First-principles data

Formula & System & Functional & Remark & Binding energy Eb of the indium 3d5/2 level with respect to the vacuum level of the surface without adsorbates (calibrated to one measured line) [eV] \\
\hline
clean In0.5Ga0.5As(110) & surface In atom (bonded to 3 As, and to F of the adsorbate; 0.5 Å below the adsorbate-free surface's top heavy atom) beside reacted SF6 (split into F3S (with no bond to the surface), F (on In), F (on As) and F (on Ga)), adsorbate coverage of 0.69 per nm² & HSE06 ΔSCF on r2SCAN+rVV10 geometries & its lab check passed, but had no case like this; the alloy is an ordered stand-in; its calibration, in a metal, may not carry over; other products may be lower & 449.34 \\